* GaCoSc in P-62m, no. 189: r2SCAN meta-GGA maximum local spin magnetic moment μ_spin within a sphere 1.15 μB
* WCuO4 in P-1, no. 2: r2SCAN+U Cu 3d PDOS per atom integrated over occupied states 9.1, occupied Cu 3d band centre relative to the VBM -3.09 eV, W 5d PDOS per atom integrated over occupied states 3.0, occupied W 5d band centre relative to the VBM -4.20 eV, O 2p PDOS per atom integrated over occupied states 4.9, occupied O 2p band centre relative to the VBM -2.71 eV